Calculated properties

formula; system; theory; remark; result
amorphous SiO2 slab bearing 4.1 OH per square nanometer of surface; "band of the symmetric Si-Cl stretch of Cl bonded to Si (mixed with the motion of the slab's own bonds; skeletal bend at Si bonded to three Cl and O; one mode per cell) at the reacting site before the step O-H* + O-SiCl3* → (O)2SiCl2* + HCl (earlier: SiCl4 binds at O-H and loses Cl as HCl), in-plane cell area of 1.5 nm²"; r2SCAN+rVV10; "one small patch, and a learned potential made the glass; less sure, as it couples to atoms that were held"; participation of the named motion in the band 61 %
ferroelectric orthorhombic hafnium(IV) oxide; Mg_Hf-C_O pair, minimum-energy configuration at every charge state; r²SCAN; not checked against measurements; "algebraically smallest eigenvalue of Pij, the elastic dipole tensor, in the +2 charge state with EF at the valence-band edge (positive if the crystal expands) -1.3 eV; intermediate principal value of the force dipole tensor (elastic dipole, positive for dilation of the crystal) in the +2 charge state, EF at the valence band top 6.5 eV; most positive principal value of the elastic dipole tensor for charge state +2, Fermi level pinned at the VBM (positive for an expansive defect) 11.7 eV"
gaseous RhBr3; -; ωB97M-V//PBE0-D3(BJ); a ground state's spin is unsure; spin multiplicity of the lowest-energy spin state 1
bare TiN(100); "reaction MoCp2H2 → MoH2(C5H5)* + C5H5* (MoCp2H2 = bis(cyclopentadienyl)dihydridomolybdenum) at a full inhibitor layer of aniline (bound by aniline → C6H6N* + ½ H2; 4.5 per nm²), 1.78 nm² cell"; rev-vdW-DF2//r2SCAN+rVV10; "not checked against measurements; from a constrained structure, not a true saddle; the inhibitors move aside, over an unknown barrier"; "ETS relative to the separated reactants 4.21 eV; ΔETS = ETS(with inhibitor) − ETS(without inhibitor), best site on each surface 5.89 eV"